Relaxed structures from a DFT study of these cases:
- TaCl5 adsorbed on a full inhibitor layer of butanethiol (bound by BuSH → C4H9S* + ½ H2; 5.7 per nm²) on bare Ru(0001)
- the reaction TaCl5 → TaCl4* + Cl* at a full inhibitor layer of butanethiol (bound by BuSH → C4H9S* + ½ H2; 5.7 per nm²) on bare Ru(0001)
- the reaction [C4H9S]* + TaCl5 → Cl* + [C4H9S]TaCl4 at a full inhibitor layer of butanethiol (bound by BuSH → C4H9S* + ½ H2; 5.7 per nm²) on bare Ru(0001)
- TaCl5 adsorbed on a full inhibitor layer of butanethiol (bound by BuSH → C4H9S* + ½ H2; 5.7 per nm²), less one molecule per cell, on bare Ru(0001)
- the reaction [C4H9S]* + TaCl5 → Cl* + [C4H9S]TaCl4* at a full inhibitor layer of butanethiol (bound by BuSH → C4H9S* + ½ H2; 5.7 per nm²), less one molecule per cell, on bare Ru(0001)

They can include metastable forms and reference structures, such as a clean host or a free molecule. Learned potentials proposed many of the starting structures, and made any amorphous part.

A slab (C36Cl5H81Ru100S9Ta), relaxed in r2SCAN+rVV10 with the first 50 atoms held:
232
Lattice="13.485 0 0 -6.7425 11.6784 0 0 0 32.5" pbc="T T F"
Ru 0 1.557 6
Ru 2.697 1.557 6
Ru 5.394 1.557 6
Ru 8.091 1.557 6
Ru 10.788 1.557 6
Ru -1.349 3.893 6
Ru 1.348 3.893 6
Ru 4.045 3.893 6
Ru 6.742 3.893 6
Ru 9.439 3.893 6
Ru -2.697 6.229 6
Ru 0 6.229 6
Ru 2.697 6.229 6
Ru 5.394 6.229 6
Ru 8.091 6.229 6
Ru -4.046 8.564 6
Ru -1.349 8.564 6
Ru 1.348 8.564 6
Ru 4.045 8.564 6
Ru 6.742 8.564 6
Ru -5.394 10.9 6
Ru -2.697 10.9 6
Ru 0 10.9 6
Ru 2.697 10.9 6
Ru 5.394 10.9 6
Ru 1.348 0.779 8.126
Ru 4.045 0.779 8.126
Ru 6.742 0.779 8.126
Ru 9.439 0.779 8.126
Ru 12.136 0.779 8.126
Ru 0 3.114 8.126
Ru 2.697 3.114 8.126
Ru 5.394 3.114 8.126
Ru 8.091 3.114 8.126
Ru 10.788 3.114 8.126
Ru -1.349 5.45 8.126
Ru 1.348 5.45 8.126
Ru 4.045 5.45 8.126
Ru 6.742 5.45 8.126
Ru 9.439 5.45 8.126
Ru -2.697 7.786 8.126
Ru 0 7.786 8.126
Ru 2.697 7.786 8.126
Ru 5.394 7.786 8.126
Ru 8.091 7.786 8.126
Ru -4.046 10.121 8.126
Ru -1.349 10.121 8.126
Ru 1.348 10.121 8.126
Ru 4.045 10.121 8.126
Ru 6.742 10.121 8.126
Ru 8.075 1.568 10.231
Ru 10.798 1.554 10.244
Ru -1.35 3.874 10.235
Ru 6.737 3.88 10.228
Ru 9.442 3.887 10.245
Ru -2.7 6.231 10.22
Ru 0.023 6.207 10.249
Ru 2.69 6.226 10.229
Ru 5.396 6.209 10.213
Ru 8.085 6.252 10.239
Ru -4.069 8.563 10.236
Ru -1.34 8.561 10.215
Ru 1.355 8.554 10.233
Ru 4.039 8.573 10.223
Ru -5.404 10.895 10.238
Ru -2.708 10.902 10.222
Ru -0.011 10.918 10.235
Ru 2.689 10.906 10.235
Ru 0 1.537 10.25
Ru 2.719 1.576 10.279
Ru 5.373 1.569 10.29
Ru 1.362 3.892 10.27
Ru 4.018 3.871 10.293
Ru 6.767 8.575 10.259
Ru 5.406 10.9 10.279
Ru 6.767 5.462 12.242
Ru 5.397 7.798 12.242
Ru 1.33 0.785 12.314
Ru 6.779 0.803 12.301
Ru 9.443 0.792 12.278
Ru 0.003 3.106 12.316
Ru 8.097 3.122 12.266
Ru 10.734 3.152 12.341
Ru 9.461 5.41 12.286
Ru -1.331 5.459 12.284
Ru 4.065 5.454 12.282
Ru -2.658 7.76 12.263
Ru -0.025 7.812 12.297
Ru 2.698 7.78 12.274
Ru -4.051 10.093 12.27
Ru -1.313 10.097 12.268
Ru 1.351 10.126 12.288
Ru 3.996 10.111 12.299
Ru 12.081 0.812 12.351
Ru 2.715 3.056 12.376
Ru 4.009 0.757 12.478
Ru 5.354 3.188 12.496
Ru 8.102 7.716 12.523
Ru 1.356 5.437 12.566
Ru 6.681 10.174 12.563
S -0.169 4.568 14.054
S 2.793 6.41 14.086
S -3.814 8.495 14.051
S 5.27 9.155 14.072
S 0.005 9.31 14.061
S 10.576 0.998 14.275
S 10.136 4.407 14.308
S -5.77 11.372 14.304
Cl 7.253 6.471 14.388
Cl 7.034 1.068 14.635
Cl -2.727 11.384 14.676
Ta 4.677 1.935 14.781
Cl 5.67 4.062 14.802
H 2.433 10.964 15.24
H 7.934 4.105 15.251
H 0.109 1.62 15.378
H 8.922 2.646 15.383
H 1.013 7.2 15.396
C 8.918 3.728 15.501
H 12.499 0.261 15.623
C 0.057 0.564 15.64
C 2.073 7.14 15.626
H 2.479 8.155 15.636
H 7.005 8.666 15.588
H 4.12 10.655 15.606
C 3.359 11.43 15.578
S 2.751 2.928 15.774
H -1.156 3.365 15.784
C -0.415 4.17 15.833
H 5.011 7.027 15.826
H 9.107 7.008 15.835
C -3.707 7.867 15.795
C 5.966 8.927 15.767
C -0.588 9.18 15.808
H -1.608 9.555 15.773
H -2.684 7.5 15.868
H -0.62 8.111 16.025
H 0.549 3.747 16.122
H 5.918 9.898 16.255
H -1.889 5.573 16.502
C 5.216 7.849 16.517
H 0.293 10.99 16.543
H -0.236 6.144 16.691
H -3.43 9.806 16.72
C -0.877 5.265 16.77
H 4.255 8.252 16.848
H -5.062 9.207 16.797
C 0.215 9.943 16.837
C 9.963 0.445 16.928
H 1.78 0.466 16.93
H 10.602 1.337 16.95
C 9.303 4.108 16.92
H 1.859 5.431 16.903
C 2.364 6.399 16.908
C -4.019 8.896 16.865
H 1.227 9.54 16.906
C 0.7 0.295 16.99
H 9.424 5.194 17.005
H 3.428 6.18 16.959
H 8.937 0.806 17.053
Cl 5.333 1.294 17.117
H 10.277 3.668 17.161
H -6.169 10.923 17.271
H 6.995 7.034 17.409
C 2.887 2.99 17.624
H 4.929 3.699 17.743
C 5.982 7.311 17.725
H 0.311 2.221 17.826
H 8.052 2.578 17.786
H 7.327 4.161 17.774
H 2.971 1.954 17.948
C 8.275 3.636 17.944
H 4.619 10.845 17.947
H 12.475 1.105 18
H 1.915 3.367 17.952
H 0.862 7.446 18.029
C 0.078 1.182 18.061
H 5.508 6.379 18.053
C 1.93 7.23 18.116
H 2.43 8.204 18.071
H -1.487 10.32 18.056
H 2.954 10.335 18.098
C 3.599 11.22 18.098
C -0.836 4.734 18.207
C -0.502 9.863 18.182
H -1.385 3.787 18.254
C 3.986 3.815 18.277
H 3.727 4.869 18.257
H -2.707 7.965 18.275
C -3.736 8.33 18.252
H 9.111 7.454 18.429
H 0.2 4.488 18.46
H -0.674 8.816 18.454
H 6.495 9.235 18.602
C 6.033 8.287 18.892
H 0.413 11.616 19.037
H -2.458 5.886 19.057
C -1.402 5.69 19.243
H -0.875 6.648 19.236
H 5.024 8.515 19.25
H -3.307 10.232 19.205
C 0.234 10.573 19.305
C 10.251 0.249 19.443
C 8.763 3.862 19.37
C -3.938 9.353 19.361
H -4.972 9.698 19.399
C 0.535 0.849 19.473
H 10.945 1.092 19.489
H 9.755 3.423 19.512
C 2.211 6.604 19.474
H 1.198 10.102 19.514
H 9.248 0.642 19.615
H 1.625 0.869 19.553
H 8.841 4.928 19.6
H 1.79 5.599 19.558
H 4.51 2.342 19.741
C 4.173 3.383 19.729
H 3.284 6.528 19.658
H 6.605 7.885 19.73
H -6.543 11.53 19.768
H 6.118 4.306 19.92
H 8.097 3.41 20.105
H 0.133 1.559 20.199
H 3.206 3.405 20.248
H -1.313 5.273 20.248
H -0.35 10.56 20.228
H 1.781 7.213 20.273
H -3.692 8.932 20.338
H 3.751 11.253 20.268
C 5.174 4.264 20.465
H 4.809 5.289 20.564
H 5.382 3.889 21.469

A slab (C36Cl5H81Ru100S9Ta), relaxed in r2SCAN+rVV10 with the first 50 atoms held:
232
Lattice="13.485 0 0 -6.7425 11.6784 0 0 0 32.5" pbc="T T F"
Ru 0 1.557 6
Ru 2.697 1.557 6
Ru 5.394 1.557 6
Ru 8.091 1.557 6
Ru 10.788 1.557 6
Ru -1.349 3.893 6
Ru 1.348 3.893 6
Ru 4.045 3.893 6
Ru 6.742 3.893 6
Ru 9.439 3.893 6
Ru -2.697 6.229 6
Ru 0 6.229 6
Ru 2.697 6.229 6
Ru 5.394 6.229 6
Ru 8.091 6.229 6
Ru -4.046 8.564 6
Ru -1.349 8.564 6
Ru 1.348 8.564 6
Ru 4.045 8.564 6
Ru 6.742 8.564 6
Ru -5.394 10.9 6
Ru -2.697 10.9 6
Ru 0 10.9 6
Ru 2.697 10.9 6
Ru 5.394 10.9 6
Ru 1.348 0.779 8.126
Ru 4.045 0.779 8.126
Ru 6.742 0.779 8.126
Ru 9.439 0.779 8.126
Ru 12.136 0.779 8.126
Ru 0 3.114 8.126
Ru 2.697 3.114 8.126
Ru 5.394 3.114 8.126
Ru 8.091 3.114 8.126
Ru 10.788 3.114 8.126
Ru -1.349 5.45 8.126
Ru 1.348 5.45 8.126
Ru 4.045 5.45 8.126
Ru 6.742 5.45 8.126
Ru 9.439 5.45 8.126
Ru -2.697 7.786 8.126
Ru 0 7.786 8.126
Ru 2.697 7.786 8.126
Ru 5.394 7.786 8.126
Ru 8.091 7.786 8.126
Ru -4.046 10.121 8.126
Ru -1.349 10.121 8.126
Ru 1.348 10.121 8.126
Ru 4.045 10.121 8.126
Ru 6.742 10.121 8.126
Ru 0.005 1.554 10.249
Ru 8.078 1.554 10.245
Ru -1.345 3.885 10.244
Ru 6.743 3.87 10.223
Ru 9.434 3.892 10.229
Ru -2.692 6.24 10.23
Ru 2.683 6.219 10.242
Ru 5.393 6.22 10.209
Ru 8.091 6.24 10.232
Ru -4.058 8.57 10.241
Ru -1.347 8.567 10.237
Ru 1.351 8.561 10.228
Ru 4.049 8.571 10.221
Ru 6.743 8.578 10.232
Ru -5.41 10.908 10.235
Ru -2.706 10.899 10.222
Ru 2.699 10.897 10.249
Ru 5.38 1.544 10.277
Ru 2.712 1.568 10.261
Ru 10.792 1.553 10.257
Ru 1.351 3.902 10.276
Ru 4.031 3.881 10.27
Ru 0.024 6.206 10.255
Ru -0.008 10.906 10.259
Ru 5.409 10.901 10.28
Ru 6.721 5.446 12.241
Ru 5.431 7.784 12.244
Ru 1.329 0.786 12.307
Ru 9.462 0.765 12.299
Ru 12.096 0.81 12.349
Ru -0.02 3.145 12.319
Ru 8.122 3.133 12.29
Ru 10.779 3.131 12.303
Ru -1.353 5.46 12.299
Ru 4.078 5.462 12.276
Ru 9.434 5.469 12.28
Ru -2.721 7.771 12.299
Ru -0.019 7.801 12.276
Ru 2.709 7.796 12.261
Ru 8.112 7.768 12.316
Ru -4.07 10.105 12.27
Ru 1.373 10.117 12.299
Ru 4.02 10.094 12.307
Ru 4.047 0.82 12.387
Ru 6.785 0.801 12.367
Ru 2.702 3.111 12.385
Ru 5.425 3.129 12.358
Ru -1.309 10.079 12.372
Ru 1.358 5.475 12.6
Ru 6.703 10.153 12.56
S 9.393 3.979 14.064
S -0.244 4.588 14.111
S 5.414 9.019 14.119
S 0.052 9.176 14.083
Cl 5.7 4.581 14.2
S 2.776 6.58 14.168
S -4.026 8.151 14.185
Cl -2.56 11.001 14.248
S 10.661 0.936 14.305
S -5.68 11.324 14.282
S 2.825 2.777 14.742
Cl 7.152 0.807 14.777
Ta 4.838 1.483 14.917
H 6.867 6.62 15.158
H 2.87 10.683 15.337
H 1.804 8.338 15.423
H 12.849 0.9 15.524
H -2.758 6.749 15.641
H -1.791 9.09 15.61
H 4.613 10.719 15.619
C 3.71 11.324 15.617
H 8.131 2.783 15.655
H -1.555 3.446 15.679
C 8.617 3.752 15.732
H 9.013 6.329 15.71
H 5.203 6.699 15.654
C -3.768 7.158 15.724
C 2.06 7.321 15.716
C 6.219 8.55 15.721
H 7.214 8.99 15.687
C 0.355 0.507 15.757
H 1.061 1.341 15.828
C -0.576 3.914 15.808
H 7.83 4.505 15.766
H 1.973 4.726 15.805
C -0.721 8.956 15.757
H 0.164 3.125 15.928
H 1.137 6.769 15.887
C 6.203 7.055 15.907
H 3.723 4.577 16.042
H -0.535 7.91 16.006
C 2.774 4.044 16.077
H 5.623 9.051 16.482
H -0.438 10.923 16.552
Cl 5.65 2.891 16.719
H -1.271 5.694 16.81
H 3.704 8.114 16.84
H -3.416 9 16.804
C -0.169 9.901 16.803
H 0.925 9.869 16.798
Cl 3.944 0.318 16.927
H 10.272 3.021 16.866
C 9.513 3.8 16.949
C 10.256 0.314 16.965
H 9.313 0.873 16.972
H 10.039 4.756 17.013
C -0.541 4.894 16.966
H 0.442 5.366 17.022
C 2.942 7.339 16.955
C -3.936 8.048 16.95
H -5.417 10.747 17.021
C -6.327 11.357 17.031
H 11.057 1.046 17.123
H 3.468 6.392 17.092
H 8.497 8.311 17.072
H 6.311 10.675 17.076
C 6.58 6.546 17.31
C 2.546 3.374 17.417
H 6.104 5.568 17.434
H 7.653 6.354 17.355
H 3.157 2.477 17.485
H 1.51 3.039 17.475
H 1.566 8.583 18.027
H 2.698 10.288 17.981
H 8.182 2.588 18.124
H -2.352 7.226 18.12
H -1.813 9.715 18.135
H 4.441 10.392 18.07
C 3.524 10.992 18.115
C 8.67 3.564 18.208
H 7.851 4.288 18.227
H 1.278 6.889 18.233
C -3.43 7.38 18.222
C 2.076 7.636 18.183
C -0.729 9.605 18.188
C 0.413 0.519 18.303
H -0.463 1.178 18.309
H 1.296 1.159 18.307
H -1.8 3.733 18.264
C -0.813 4.188 18.298
H 9.614 6.383 18.316
H -0.107 3.364 18.415
H 6.732 8.402 18.442
H 3.902 4.596 18.538
C 6.201 7.447 18.476
H 5.136 7.666 18.482
H -0.531 8.567 18.476
C 2.868 4.24 18.625
H 2.23 5.125 18.642
H -0.361 11.596 18.942
C -0.183 10.559 19.241
H -1.391 5.947 19.445
H 6.443 6.97 19.429
H -3.358 9.2 19.411
H 0.892 10.427 19.379
H 9.253 0.589 19.544
C 9.438 3.643 19.521
C -0.711 5.097 19.516
C 2.796 7.695 19.523
C -3.725 8.174 19.487
C 3.418 11.663 19.476
H 10.223 2.887 19.577
H 0.301 5.488 19.642
H 3.502 8.527 19.56
H -5.432 10.698 19.575
H 6.288 10.673 19.591
C -6.323 11.329 19.554
H 11.015 0.643 19.651
H 9.908 4.619 19.658
H 3.351 6.779 19.733
H 8.686 8.222 19.674
H 3.357 2.586 19.931
C 2.703 3.462 19.924
H 1.675 3.109 20.044
H -0.663 10.4 20.208
H 2.074 7.843 20.329
H 3.392 10.931 20.287
H 8.765 3.478 20.365
H -0.964 4.549 20.426
H -3.256 7.716 20.361
H 0.419 0.257 20.462
H 2.946 4.075 20.795

A slab (C36H81Ru100S9), relaxed in r2SCAN+rVV10 with the first 50 atoms held:
226
Lattice="13.485 0 0 -6.7425 11.6784 0 0 0 27.5" pbc="T T F"
Ru 0 1.557 6
Ru 2.697 1.557 6
Ru 5.394 1.557 6
Ru 8.091 1.557 6
Ru 10.788 1.557 6
Ru -1.349 3.893 6
Ru 1.348 3.893 6
Ru 4.045 3.893 6
Ru 6.742 3.893 6
Ru 9.439 3.893 6
Ru -2.697 6.229 6
Ru 0 6.229 6
Ru 2.697 6.229 6
Ru 5.394 6.229 6
Ru 8.091 6.229 6
Ru -4.046 8.564 6
Ru -1.349 8.564 6
Ru 1.348 8.564 6
Ru 4.045 8.564 6
Ru 6.742 8.564 6
Ru -5.394 10.9 6
Ru -2.697 10.9 6
Ru 0 10.9 6
Ru 2.697 10.9 6
Ru 5.394 10.9 6
Ru 1.348 0.779 8.126
Ru 4.045 0.779 8.126
Ru 6.742 0.779 8.126
Ru 9.439 0.779 8.126
Ru 12.136 0.779 8.126
Ru 0 3.114 8.126
Ru 2.697 3.114 8.126
Ru 5.394 3.114 8.126
Ru 8.091 3.114 8.126
Ru 10.788 3.114 8.126
Ru -1.349 5.45 8.126
Ru 1.348 5.45 8.126
Ru 4.045 5.45 8.126
Ru 6.742 5.45 8.126
Ru 9.439 5.45 8.126
Ru -2.697 7.786 8.126
Ru 0 7.786 8.126
Ru 2.697 7.786 8.126
Ru 5.394 7.786 8.126
Ru 8.091 7.786 8.126
Ru -4.046 10.121 8.126
Ru -1.349 10.121 8.126
Ru 1.348 10.121 8.126
Ru 4.045 10.121 8.126
Ru 6.742 10.121 8.126
Ru 5.39 1.546 10.246
Ru 8.083 1.546 10.25
Ru 10.788 1.557 10.236
Ru 4.052 3.88 10.248
Ru 6.738 3.891 10.239
Ru -2.705 6.229 10.241
Ru 0 6.223 10.231
Ru 2.698 6.221 10.238
Ru 5.403 6.243 10.235
Ru 8.096 6.233 10.246
Ru 4.061 8.549 10.242
Ru -4.047 8.57 10.242
Ru -1.348 8.557 10.237
Ru 1.352 8.557 10.237
Ru 6.734 8.565 10.236
Ru -5.387 10.897 10.25
Ru 0 10.906 10.245
Ru 2.696 10.893 10.22
Ru 5.405 10.908 10.246
Ru 0.006 1.562 10.264
Ru 2.707 1.558 10.255
Ru -1.353 3.886 10.255
Ru 1.342 3.878 10.256
Ru 9.45 3.894 10.262
Ru -2.7 10.901 10.263
Ru 1.365 0.775 12.33
Ru 6.725 0.752 12.339
Ru 9.423 0.765 12.287
Ru 12.185 0.754 12.331
Ru 2.677 3.1 12.323
Ru 5.417 3.135 12.305
Ru 8.092 3.116 12.305
Ru 10.763 3.078 12.346
Ru -1.335 5.406 12.31
Ru 1.404 5.438 12.299
Ru 4.031 5.482 12.312
Ru 6.717 5.474 12.31
Ru 9.427 5.483 12.337
Ru 0.033 7.744 12.298
Ru -2.657 7.796 12.312
Ru 2.711 7.792 12.315
Ru 5.428 7.778 12.289
Ru 8.115 7.777 12.317
Ru -4.041 10.133 12.294
Ru -1.333 10.107 12.314
Ru 1.392 10.128 12.298
Ru 4.062 10.097 12.295
Ru 6.749 10.075 12.325
Ru 4.05 0.747 12.356
Ru -0.053 3.149 12.375
S 2.731 9.355 14.031
S 0.09 0.014 14.078
S 6.663 4.002 14.088
S 2.771 4.8 14.129
S -1.245 8.505 14.057
S 10.315 1.614 14.197
S 9.067 6.894 14.238
S 5.395 1.047 14.263
S -0.606 4.521 14.345
H 6.813 6.813 15.142
H -2.813 4.937 15.217
H -1.283 10.561 15.333
H 8.271 1.321 15.446
H 2.525 6.789 15.406
H -0.448 1.812 15.515
H 11.181 3.276 15.502
H 4.819 3.549 15.535
C -1.984 4.31 15.556
H 1.136 5.689 15.589
C 2.227 5.761 15.619
C 7.808 6.715 15.583
C -0.067 0.809 15.731
H 2.024 1.21 15.713
C 9.199 1.854 15.664
H 8.97 2.918 15.742
C 5.742 4.106 15.703
H -2.249 7.145 15.72
C -1.16 11.577 15.692
H 5.506 5.167 15.797
C -1.86 8.163 15.768
C 2.326 9.545 15.802
H -2.718 8.834 15.871
H 1.454 8.907 15.946
H 2.016 10.587 15.919
H 6.629 0.024 15.993
H 7.928 5.709 15.989
H 7.936 8.764 16.213
H 12.658 0.245 16.274
C 1.275 0.854 16.43
C 8.077 7.764 16.644
H 3.764 8.147 16.588
H 4.322 9.81 16.566
H 10.272 0.305 16.706
H 4.289 1.285 16.724
H -5.173 11.516 16.719
C 4.644 0.253 16.841
H 6.651 2.509 16.809
H -0.097 7.566 16.843
C 3.443 9.182 16.758
H -0.374 9.301 16.847
H -2.99 11.299 16.793
C 9.925 1.328 16.893
C 6.49 3.586 16.915
H 2.809 4.128 16.885
C 2.786 5.223 16.92
C -0.878 8.333 16.906
H 10.837 1.917 17.047
H 7.484 4.042 16.978
C -1.54 4.65 16.965
H 3.82 5.549 17.047
H -1.013 5.609 16.981
H -4.359 7.704 16.955
H 1.019 2.782 17.327
H -0.817 3.899 17.307
H 6.147 7.748 17.598
C 1.267 1.767 17.654
H 10.134 5.557 17.7
H 10.145 3.816 17.8
C -2.712 4.698 17.943
C 7.196 7.595 17.877
H 0.929 5.34 17.991
H 8.289 0.613 18.091
H 2.284 1.816 18.053
C 1.964 5.669 18.124
H 1.935 6.762 18.15
C 5.313 0.111 18.206
C 9.084 1.364 18.163
H 8.575 2.327 18.235
H 4.763 3.367 18.187
C 5.726 3.889 18.205
H 5.487 4.957 18.221
H 7.273 6.561 18.236
C -1.608 8.231 18.246
C 2.96 9.355 18.196
H 6.13 0.836 18.268
H -2.197 7.31 18.265
H -2.335 9.049 18.312
H 2.622 10.386 18.334
H -0.958 10.807 18.278
H -0.728 1.337 18.408
H 2.072 8.734 18.35
H 7.532 9.591 18.65
C 0.309 1.326 18.752
C 7.594 8.553 18.991
H 0.535 0.309 19.085
H 4.326 7.966 19.146
H 4.911 9.627 19.094
C 4.018 9.012 19.231
H 8.627 8.372 19.303
H -3.242 11.317 19.304
H 10.51 0.231 19.358
C 4.363 0.309 19.377
C 9.911 1.143 19.423
H 3.981 1.333 19.409
H 2.514 4.044 19.447
C -2.253 4.763 19.394
C 2.499 5.137 19.447
H 0.029 7.429 19.421
C -0.674 8.265 19.448
C 6.481 3.544 19.481
H 7.436 4.075 19.526
H -0.085 9.186 19.47
H 0.371 1.982 19.624
H 10.603 1.973 19.577
H 6.693 2.476 19.558
H -1.647 3.888 19.643
H 3.52 5.48 19.631
H -1.635 5.645 19.58
H 6.955 8.451 19.869
H 10.388 4.792 20.087
H 3.653 9.172 20.247
H 4.857 0.114 20.331
H 9.282 1.066 20.312
H 1.881 5.462 20.287
H 5.902 3.829 20.363
H -1.231 8.204 20.385

A slab (C32ClH72Ru100S8), relaxed in r2SCAN+rVV10 with the first 50 atoms held:
213
Lattice="13.485 0 0 -6.7425 11.6784 0 0 0 32.5" pbc="T T F"
Ru 0 1.557 6
Ru 2.697 1.557 6
Ru 5.394 1.557 6
Ru 8.091 1.557 6
Ru 10.788 1.557 6
Ru -1.349 3.893 6
Ru 1.348 3.893 6
Ru 4.045 3.893 6
Ru 6.742 3.893 6
Ru 9.439 3.893 6
Ru -2.697 6.229 6
Ru 0 6.229 6
Ru 2.697 6.229 6
Ru 5.394 6.229 6
Ru 8.091 6.229 6
Ru -4.046 8.564 6
Ru -1.349 8.564 6
Ru 1.348 8.564 6
Ru 4.045 8.564 6
Ru 6.742 8.564 6
Ru -5.394 10.9 6
Ru -2.697 10.9 6
Ru 0 10.9 6
Ru 2.697 10.9 6
Ru 5.394 10.9 6
Ru 1.348 0.779 8.126
Ru 4.045 0.779 8.126
Ru 6.742 0.779 8.126
Ru 9.439 0.779 8.126
Ru 12.136 0.779 8.126
Ru 0 3.114 8.126
Ru 2.697 3.114 8.126
Ru 5.394 3.114 8.126
Ru 8.091 3.114 8.126
Ru 10.788 3.114 8.126
Ru -1.349 5.45 8.126
Ru 1.348 5.45 8.126
Ru 4.045 5.45 8.126
Ru 6.742 5.45 8.126
Ru 9.439 5.45 8.126
Ru -2.697 7.786 8.126
Ru 0 7.786 8.126
Ru 2.697 7.786 8.126
Ru 5.394 7.786 8.126
Ru 8.091 7.786 8.126
Ru -4.046 10.121 8.126
Ru -1.349 10.121 8.126
Ru 1.348 10.121 8.126
Ru 4.045 10.121 8.126
Ru 6.742 10.121 8.126
Ru 0.002 1.534 10.245
Ru 5.39 1.544 10.233
Ru 10.791 1.55 10.236
Ru 2.675 1.556 10.241
Ru -1.354 3.887 10.221
Ru 4.034 3.886 10.236
Ru 6.746 3.89 10.227
Ru 9.444 3.891 10.238
Ru -2.699 6.231 10.247
Ru 8.092 6.228 10.248
Ru 1.355 8.546 10.237
Ru -4.05 8.57 10.238
Ru -1.348 8.554 10.247
Ru 6.74 8.578 10.237
Ru -0.016 10.904 10.242
Ru 2.695 10.904 10.235
Ru 8.081 1.545 10.269
Ru 1.351 3.909 10.265
Ru 0.022 6.211 10.251
Ru 2.687 6.221 10.26
Ru 5.406 6.239 10.251
Ru 4.055 8.549 10.253
Ru -5.392 10.904 10.251
Ru -2.704 10.894 10.264
Ru 5.404 10.907 10.265
Ru 6.714 0.724 12.343
Ru 1.361 0.754 12.295
Ru 4.028 0.772 12.331
Ru 9.412 0.782 12.333
Ru 12.165 0.79 12.337
Ru 0.016 3.108 12.287
Ru 2.715 3.057 12.294
Ru 5.398 3.113 12.27
Ru 8.095 3.116 12.307
Ru 10.778 3.086 12.284
Ru -1.364 5.408 12.302
Ru 6.718 5.445 12.309
Ru 4.038 5.452 12.296
Ru 9.448 5.473 12.327
Ru -2.653 7.806 12.323
Ru 0.028 7.763 12.301
Ru 2.682 7.792 12.323
Ru 5.453 7.807 12.321
Ru 8.13 7.759 12.313
Ru -4.076 10.148 12.29
Ru -1.341 10.106 12.314
Ru 1.374 10.126 12.281
Ru 4.019 10.12 12.284
Ru 6.763 10.104 12.342
Ru 1.414 5.405 12.653
S 6.677 3.877 14.024
S 10.679 1.623 14.104
S -0.143 4.485 14.109
S -1.195 8.386 14.121
S 2.658 9.47 14.068
S 9.12 6.832 14.229
S 5.227 0.799 14.297
S 3.053 5.094 14.338
Cl 6.117 8.977 14.428
H 1.443 2.16 15.072
H -2.623 10.446 15.113
H 6.94 6.524 15.218
H -0.255 1.823 15.279
H -2.033 6.53 15.34
H 9.389 3.165 15.381
H 11.105 3.569 15.43
H 4.047 7.038 15.369
C 10.387 2.756 15.558
H 5.015 3.273 15.606
C 3.191 6.417 15.643
C 7.957 6.398 15.591
H 2.292 7.031 15.559
H 1.863 11.076 15.634
C -2.196 11.333 15.585
C 0.592 2.34 15.743
C 5.984 3.759 15.733
C -1.624 7.487 15.672
C 0.308 3.825 15.791
H 8.134 5.346 15.816
C 2.335 10.099 15.77
H 3.725 0.252 15.995
H 5.835 4.795 16.038
H 1.175 4.401 16.111
H -2.446 8.066 16.1
H 0.24 6.601 16.246
H 1.598 9.408 16.189
H 4.246 10.945 16.233
H 7.167 2.054 16.28
H -0.493 10.245 16.284
H -5.129 11.537 16.281
H -0.538 4.068 16.438
H 8.213 8.325 16.506
H 4.147 9.23 16.522
C 3.585 10.163 16.621
C 6.857 3.011 16.715
C -0.515 7.267 16.676
C -1.2 10.985 16.672
H 6.659 11.5 16.705
C 8.218 7.27 16.805
H 6.134 0.192 16.932
H 11.429 1.452 16.911
C 10.523 2.068 16.899
H 7.771 3.579 16.915
H -0.008 8.203 16.928
C 0.89 0.204 17.025
H 9.68 1.384 17.041
C 3.343 5.826 17.036
C 0.875 1.727 17.112
H 4.283 5.276 17.113
H 2.556 5.091 17.237
H 9.213 7.054 17.213
H 1.834 2.099 17.494
H 6.183 7.318 17.467
H -1.75 5.801 17.633
H -2.491 9.58 17.679
H 0.113 2.05 17.832
H 5.258 2.115 17.839
H -2.052 3.735 17.899
C -1.121 6.646 17.936
C 7.16 7.043 17.881
H 4.065 7.654 17.9
C -1.889 10.46 17.931
C 6.111 2.777 18.028
H 9.691 3.699 18.042
H -5.603 11.423 17.985
C 10.583 3.063 18.056
H 7.104 5.973 18.12
C 3.303 6.901 18.115
H 2.34 7.42 18.063
C 3.253 10.409 18.09
H 2.691 11.343 18.194
H -2.602 11.215 18.283
H 5.685 3.724 18.379
H -1.803 7.372 18.393
H 2.582 9.618 18.444
H 0.588 5.452 18.529
H 5.181 11.239 18.632
H 7.512 1.289 18.748
H -0.169 9.39 18.722
H 7.501 8.909 18.923
H 5.045 9.506 18.901
C -0.101 6.182 18.962
C 4.5 10.451 18.961
C 7.014 2.195 19.105
C 7.434 7.842 19.148
C -0.912 10.122 19.05
H 0.495 7.017 19.337
C 10.729 2.388 19.413
H 7.793 2.908 19.383
H -0.369 11.012 19.376
H 11.664 1.827 19.469
C 3.529 6.342 19.511
H 9.914 1.685 19.596
H 4.518 5.882 19.586
H 8.381 7.539 19.602
H 2.788 5.578 19.759
H -0.588 5.712 19.82
H 6.647 7.705 19.892
H -1.426 9.707 19.92
H 6.457 1.939 20.008
H 4.257 10.633 20.01
H 10.729 3.12 20.223
H 3.47 7.126 20.27

A molecule (C4Cl4H9STa), relaxed in r2SCAN+rVV10:
19
C4Cl4H9STa
C -0.031 1.697 2.594
C -0.86 1.243 1.4
C 0.012 0.762 0.245
C -0.83 0.322 -0.939
S 0.178 -0.23 -2.365
H 0.592 0.882 2.968
H 0.631 2.521 2.32
H -0.666 2.036 3.413
H -1.499 2.064 1.058
H -1.533 0.434 1.702
H 0.693 1.561 -0.067
H 0.635 -0.072 0.578
H -1.406 1.159 -1.34
H -1.52 -0.477 -0.673
Ta 0.981 -2.415 -2.193
Cl 2.937 -2.765 -1.077
Cl -0.164 -4.099 -3.223
Cl 2.088 -1.892 -4.158
Cl -0.24 -2.733 -0.243
